Computed values

r²SCAN+rVV10 gives monoclinic C<sub>6</sub>H<sub>4</sub>Br<sub>2</sub>S [P2<sub>1</sub>/c] a hole mass (along a) of 1.1 m_e and a hole mass (along b) of 4.1 m_e.

r²SCAN+rVV10 predicts that monoclinic C<sub>2</sub>H<sub>10</sub>N<sub>2</sub>O<sub>8</sub>P<sub>2</sub>Zn<sub>2</sub> [C2/c] has an elastic constant (C11) of 88.1 GPa, an elastic constant (C12) of 27.8 GPa, an elastic constant (C13) of 31.8 GPa, an elastic constant (C22) of 43.0 GPa, an elastic constant (C23) of 23.2 GPa and an elastic constant (C33) of 60.7 GPa.